Hf-substituted perovskite CaTiO3 (4 Hf on Ti sites per 8 formula units), one quasi-random cell, stress-free, space group P1, pseudocubic axes a ≤ b ≤ c
functional: LDA
remark: not checked against measurements
lattice parameter a: 3.852 Å
unit-cell edge length b: 3.858 Å
lattice constant c: 3.870 Å
V/f.u.: 57.48 Å3
average cation–anion–cation bond angle between linked octahedra: 148.3 deg
largest departure of a unit-cell angle from 90°: 1.8 deg

a-InGaZnO (In:Ga:Zn = 2:1:3), In atom (with a share of the trapped electrons; neighbours O at 2.14, 2.21 and 2.30 Å; nearest metal Zn at 2.83 Å; 2.73 Å from the defect) at interstitial H (charge -1; as a hydroxyl; nearest metals Zn at 2.5 Å, Zn at 2.5 Å, Zn at 2.6 Å, In at 2.7 Å and In at 2.7 Å)
functional: r²SCAN
remark: such values missed their lab check, which had only other elements; a learned potential made the glass; metals trap two of the electrons, and in HSE06 such forms are almost never as stable as charge +1; includes a lasting rearrangement of the glass
¹¹⁵In C_Q: -379 MHz
EFG tensor asymmetry: 0.20

SiBCN glass (H atomic fraction 8%, model stoichiometry Si28B24N54C8H10), reaction B-C + H2O → B-OH + H-C of one molecule with one B-C bond, at one 1.42 Å bond picked for a low transition state, with the attacked B bonded to 1 N and 1 C, and the leaving C to 1 B and 2 Si at angles of 117° and 125° to the bond, in the product
functional: r²SCAN+rVV10
remark: the glass is a bond-switching model; the molecule splits at another bond first; the attacked bond doesn't fully break
Bader charge on the attacked B atom: 2.23 e
QTAIM charge of the leaving C atom: -2.07 e
QTAIM charge of the molecule's O atom: -1.44 e
Bader charge on the transferred H atom: 0.07 e

gas-phase reaction BiH2Et → BiH + C2H6
functional: ωB97M-V//PBE0-D3(BJ)
remark: not checked against measurements; spin-orbit coupling is treated only roughly
heat of reaction at 298 K (ΔH, negative if exothermic): -27.2 kJ/mol
ΔrG (298 K, 1 bar): -62 kJ/mol
ΔrG (500 K, 1 bar): -86 kJ/mol
ΔrG (700 K, 1 bar): -109 kJ/mol

gaseous AlCl(OH2)⁺, doublet, cation of: aquachloroaluminium
functional: ωB97X-D3(BJ)
zero-point energy: 0.727 eV
lowest harmonic vibrational wavenumber: 160 cm^-1
maximum harmonic vibrational wavenumber: 3803 cm^-1

rutile cell of 8 TiO2 formula units with 2 Ti replaced with Al and 1 O atom removed, lowest arrangement found, (101) film strained 50% of the way to the lattice of SnO2, space group P1, the ideal rutile cell's axes
functional: GGA-PBEsol
remark: not checked against measurements
lattice parameter a: 4.640 Å
unit-cell edge length b: 4.659 Å
lattice constant c: 2.929 Å
V/f.u.: 31.62 Å3
largest departure of a unit-cell angle from 90°: 2.1 deg

a-InGaZnO (In:Ga:Zn = 2:1:1), O atom (bonded to 1 In, 1 Ga and 2 Zn; 2.91 Å from the defect) at interstitial H (charge +1; as a hydroxyl; nearest metals Zn at 2.2 Å, Ga at 2.4 Å, Zn at 2.4 Å, In at 2.6 Å and In at 2.8 Å)
functional: r²SCAN
remark: such values missed their lab check; a learned potential made the glass; the sign means little, as η is near 1
¹⁷O quadrupole coupling constant (C_Q): 2.72 MHz
EFG tensor asymmetry: 0.95

bare, unpassivated (001) surface of the C54 polymorph of TiSi2, C atom (bonded to 3 H and Si; one of 4 alike) of intact adsorbed SiMe3(NHSiMe3), coverage 0.64 per nm²
functional: r²SCAN ΔSCF on r²SCAN+rVV10 geometries
remark: not checked against measurements; the thin slab distorts; the surface is metastable, as it has a lower form; a bond of the surface opens; the hole is probably overscreened in this small cell
core-level C 1s binding-energy shift (relative to C bonded to 3 H and Si in gaseous SiMe3(NHSiMe3), after adding the adsorbate-free surface's work function): -0.78 eV
final-state (screening) part of the C 1s shift (relative to C bonded to 3 H and Si in gaseous SiMe3(NHSiMe3), after adding the adsorbate-free surface's work function): -1.53 eV

the aqueous cleavage of the Si-Si bond of Si(BH3⁻)(SiH3)(OH)-SiH3 (a cluster model of silicon with boron) by OH⁻, 3 further explicit waters, etchant at 1 mol/L, associative path
functional: ωB97M-V/C-PCM//B3LYP-D4
remark: this method missed its lab check; continuum solvation is poor at so high a charge
ΔG of the reactant complex vs. separated reactants (25 °C): 11.8 kJ/mol
Gibbs free energy change at 25 °C from the separated reactants to transition state 1 (Si-O bond-forming step): 70.1 kJ/mol
ΔG of the first intermediate (adduct) vs. separated reactants at 25 °C: 61.1 kJ/mol
relative Gibbs energy ΔG of INT2 (bond cleaved, incoming group bound to the central atom, 25 °C, separated reactants as zero): 5.2 kJ/mol
G(TS3, H transfer) − G(isolated reactants) at 25 °C: 17.4 kJ/mol
Gibbs energy ΔG of the post-reactive complex relative to the reactants at infinite separation (25 °C): -67.3 kJ/mol

dissociation of adsorbed CH2C(C)CH into adsorbed CH2C(C)C and H on Ru(0001)
functional: rev-vdW-DF2
dTS(C-H), breaking bond: 1.65 Å
ν‡ (magnitude of the imaginary frequency, fixed slab): 837 cm^-1
net Bader charge on the adsorbate in the activated complex: -1.06 e
zero-point energy correction to the forward activation energy: -0.16 eV

[Al(C6H4NO2)(H2O)4]2+ in water, octahedral, singlet, ligand bound by 1 carboxyl O and 1 ring N; ligand, in any protonation state: picolinate
functional: B3LYP-D4/C-PCM with 12 explicit outer waters
Al–O(ligand carboxyl) bond distance (mean): 1.899 Å
mean aluminum–ring nitrogen bond length: 2.033 Å
mean Al–O(H2O) bond length: 1.898 Å
number of solute–outer water hydrogen bonds with the solute as donor: 8
nHB accepted from outer-shell waters: 2

reaction of [Al(H2O)6]³⁺ with CH4N2O in water to yield [Al(CH4N2O)(H2O)5]³⁺ and H2O, ligand, in any protonation state: urea
functional: PBE0-D3(BJ)/SMD//B3LYP-D4 with no outer waters
remark: the same calculation in ωB97M-V/SMD missed its lab check; the method's mean absolute error on like measurements is 8.8 log units
log10 of the stability constant at 25 °C: 3.1

Mo (Im-3m), freestanding 0.45-nm-thick (110)-oriented thin film, 2 atomic layers, 300 K, current along [001]
functional: PBEsol + non-self-consistent spin-orbit coupling on rescaled r²SCAN geometries
remark: not checked against measurements
ballistic conductance per unit width for a Fermi level shift of -0.2 eV: 10.8 G₀/nm
ballistic conductance per unit width for a Fermi level shift of -0.1 eV: 11.2 G₀/nm
ballistic conductance per unit width for a Fermi level shift of +0.1 eV: 11.4 G₀/nm
ballistic conductance per unit width for a Fermi level shift of +0.2 eV: 11.8 G₀/nm

amorphous In-Zn oxide (In:Zn = 1:3), O atom (bonded to 1 In and 3 Zn; 2.71 Å from the defect) at interstitial H (charge -1; as H on metal; nearest metals Zn at 1.6 Å, Zn at 1.7 Å, In at 2.7 Å, Zn at 2.7 Å and In at 2.8 Å)
functional: r²SCAN
remark: such values missed their lab check; a learned potential made the glass; usually not the lowest form at this charge
¹⁷O quadrupole coupling constant (C_Q): 2.50 MHz
EFG tensor asymmetry: 0.67

near-interface Si dangling bond with three O back-bonds at SiO2/Si-strained Si0.75Ge0.25(001), 3.6 Å into the amorphous SiO2 from interface 2, total charge 0, reaction: Si-Cl + H2O → Si-OH + HCl
functional: HSE
remark: one path at one site in one model; not checked against measurements
activation energy for the reverse reaction, Ea,r: 1.34 eV

amorphous SiO2 with 4.1×10¹⁴ OH/cm², reaction OH* + BuNH2 → C4H10N* + H2O (BuNH2 = butylamine), 1.45 nm² cell
functional: r²SCAN+rVV10
remark: this method missed its lab check on barriers; a lower path may exist; one patch of a glass that a learned potential made; the slab has a lower form
activation barrier from the adsorbed state: 1.67 eV
ΔETS (vs. separated reactants): 0.35 eV

a-Ga-Zn-O (cation ratio Ga:Zn = 1:1), O atom (neighbours Ga at 1.92 Å (which has 4 O), Ga at 1.96 Å (3 O), Zn at 1.97 Å (4 O), Zn at 2.07 Å (4 O); 3.31 Å from the defect) at an O vacancy (charge +1; the missing O was bonded to 2 Ga and 1 Zn; nearest metals Ga at 1.9 Å, Zn at 1.9 Å, Ga at 2.5 Å, Zn at 3.0 Å and Ga at 3.4 Å)
functional: HSE06 on r²SCAN geometries
remark: a learned potential made the glass; this form is never the stable one in HSE06
atomic s spin population ρs in the PAW sphere: 0.007 electrons
α minus β p-electron population in the atom's PAW sphere: 0.050 electrons

non-crystalline SiO2 with 1 mol of OH per 6 mol of Si (simulation cell Si36O75H6), reaction Si-O + H2 → Si-H + H-O of one molecule with one Si-O bond, at one 1.61 Å bond picked as typical, with the attacked Si bonded to 4 O, and the leaving O to 2 Si at an angle of 157° to the bond
functional: rev-vdW-DF2 on r²SCAN+rVV10 geometries
remark: not checked against measurements; the glass is a bond-switching model
insertion energy of the intact molecule from the gas phase to a site beside the bond in the empty glass: 0.37 eV

amorphous Si3N4 surface with 4.3 NH2 nm⁻² and 4.3 NH nm⁻², reaction Ru(tmm)(CO)3 → Ru(tmm)(CO)2* + CO (Ru(tmm)(CO)3 = tricarbonyl(trimethylenemethane)ruthenium) at a full inhibitor layer of butanoic acid (bound by nPrCOOH + NH2* → C4H7O2* + NH3; 4.3 per nm²), 1.16 nm² cell, gas at 10 Pa
functional: transition-state theory on HSE06-D3(BJ)//r²SCAN+rVV10
remark: not checked against measurements; from a constrained structure, not a true saddle; its edge-sharing tetrahedra may be unusually reactive; one patch of a glass that a learned potential made; the slab has a lower form; with estimated vibrations
log10(k/s⁻¹) from the adsorbed state at 250 °C: -22.4

reaction Ni(iPr-dad)2* → Ni(CH3CH(CH3)NCHCHNC(CH3)CH3)(iPr-dad)* + H* on Al/Ni-terminated NiAl(110) precovered with 12.2 Al per nm², 1.64 nm² cell, iPr-dad: 1,4-diisopropyl-1,4-diazabutadiene
functional: RPBE//rev-vdW-DF2
remark: it binds differently on the clean surface
change in transition-state energy from the clean surface, with both energies relative to the gas: -0.15 eV

gaseous Al(OMe)3, name: trimethoxoaluminium
functional: CCSD(T)//ωB97X-D3(BJ)
remark: not checked against measurements
vertical IP: 10.58 eV
AIE (cation rearranges): 9.05 eV

tricarbonyl(1,3-cyclohexadiene)ruthenium adsorbed on bare W(110), coverage 0.88 per nm², reacted: split into RuC8H8O2 (on W) and CO (on W), 1 Ru-C bond opened
functional: r²SCAN+rVV10
remark: this method missed its lab check; other products may be lower
reaction energy for chemisorption from the gas, with reaction at the surface (negative = exothermic): -6.06 eV

gaseous ZnMe(dmp), name: (3-dimethylaminopropyl)(methyl)zinc
functional: binary-encounter-Bethe (BEB) theory on Hartree-Fock orbitals with an ωB97M-V threshold
remark: not checked against measurements
electron-impact TICS at 70 eV: 21.0 Å²
electron-impact TICS at 100 eV: 20.6 Å²
electron-impact TICS at 200 eV: 16.8 Å²
electron-impact TICS at 500 eV: 10.2 Å²
electron-impact TICS at 1000 eV: 6.30 Å²

substitutional Nb at the Mo site in a freestanding 2H-MoS2 monolayer under a tensile biaxial strain of 2%
functional: HSE
thermodynamically stable charge state with the Fermi level at mid-gap: -1 e
highest stable charge state: 0.00 e
lower end of the range of stable charges: -1 e